r²SCAN+rVV10 run on Cs3MoS3 (C2/m) finished: electron effective mass = 2.40 m_e
DFT (r2SCAN) run on Ac2 Np1 O6 (#58) finished: electron effective mass = 12.00 m_e
r²SCAN+rVV10 run on C₁₂H₁₀ClN₃O₄ (#2) finished: electron effective mass = 16.00 m_e
r²SCAN+rVV10 run on Mg2GeTe4 (Pnma) finished: electron effective mass = 0.37 m_e
r²SCAN+rVV10 run on Tl(H2S)(SH) (P-1) finished: electron effective mass = 0.73 m_e
r²SCAN+rVV10 run on K3Ac2PuS6 (C2/m) finished: electron effective mass = 29.00 m_e
DFT (r2SCAN) run on SrPt(PO4)2 (C2/m) finished: electron effective mass = 2.00 m_e
DFT (r2SCAN) run on K₄(H₆TeO₆)(P₄O₁₂)·2H₂O (#15) finished: electron effective mass = 1.40 m_e
r²SCAN+U run on Mo1 O5 P1 (#62) finished: electron effective mass = 1.60 m_e
r²SCAN+rVV10 run on Au1 O2 Rb1 Tl2 (#58) finished: electron effective mass = 0.60 m_e
DFT (r2SCAN) run on Na2ZnB2O5 (C2/c) finished: electron effective mass = 0.53 m_e
r²SCAN+rVV10 run on RbUOSe2 (P21/m) finished: electron effective mass = 23.00 m_e
r²SCAN+rVV10 run on C₁₆H₁₄N₄O₄ (#2) finished: electron effective mass = 21.00 m_e
r²SCAN+U run on Mn1 O5 Se2 (#60) finished: electron effective mass = 1.40 m_e
DFT (r2SCAN) run on Ag2 La2 O2 S1 Se1 (#99) finished: electron effective mass = 0.37 m_e
DFT (r2SCAN) run on AgIn(SO4)2 (R-3) finished: electron effective mass = 0.50 m_e
r²SCAN+rVV10 run on CaC₂S₂O₆F₆ (calcium trifluoromethanesulfonate) (#148) finished: electron effective mass = 0.91 m_e
r²SCAN+rVV10 run on Cl1 O3 Re1 (#14) finished: electron effective mass = 5.70 m_e
r²SCAN+rVV10 run on C₂₄H₁₆HgMn₂N₄S₆Sb₂ (#2) finished: electron effective mass = 5.80 m_e
r²SCAN+rVV10 run on Cl2 Cs5 O4 Ta1 (#38) finished: electron effective mass = 0.48 m_e
DFT (r2SCAN) run on Mn1 Pa1 Se3 (#63) finished: electron effective mass = 9.90 m_e
r²SCAN+U run on Ce1 Fe1 O8 P2 (#147) finished: electron effective mass = 12.00 m_e
r²SCAN+rVV10 run on C₁₆H₂₈Cl₂N₄PdS₂ (#2) finished: electron effective mass = 1.30 m_e
DFT (r2SCAN) run on Cu3N (Pm-3m) finished: electron effective mass = 0.22 m_e
r²SCAN+rVV10 run on La3 Np1 S8 Tl4 (#166) finished: electron effective mass = 1.90 m_e
DFT (r2SCAN) run on Cr2 K3 Na1 O8 (#164) finished: electron effective mass = 8.20 m_e
r²SCAN+rVV10 run on Cs1 Rb1 Ru2 S4 (#8) finished: electron effective mass = 3.60 m_e
r²SCAN+rVV10 run on Br8 Rb6 Sr1 (#148) finished: electron effective mass = 0.40 m_e
r²SCAN+rVV10 run on At3 Cs1 V1 (#194) finished: electron effective mass = 2.70 m_e
DFT (r2SCAN) run on KInP2O7 (P21/c) finished: electron effective mass = 0.54 m_e
DFT (r2SCAN) run on GdBi2O4At (P4/mmm) finished: electron effective mass = 0.18 m_e
DFT (r2SCAN) run on Li₂C₂ (dilithium acetylide) (#71) finished: electron effective mass = 0.62 m_e